Simulation summary

Ta4NiPd5 (space group Cmmm, orthorhombic) by DFT-LDA → D(E) averaged from about 0.2 eV below to about 0.2 eV above E_F 0.699 states/eV per atom
Ac4N2Te3 (space group C2/m) by r²SCAN → static k value 20.0